We ran r2SCAN+rVV10 on a surface O atom (bonded to 3 Mo, and to Si of the adsorbate; 0.3 Å above the adsorbate-free surface's top heavy atom) beside reacted SiMe3Cl (split into C3H9Si (on O) and Cl (on Mo)) on Mo(110), with half a layer of O in threefold hollows (2×1) (coverage 0.89 per nm²) (remark: other products may be lower) and found that its smallest bonded O–Mo distance is 2.12 Å, its maximum bond distance r_max(O–Mo) is 2.25 Å and its surface–adsorbate O–Si bond length is 1.72 Å.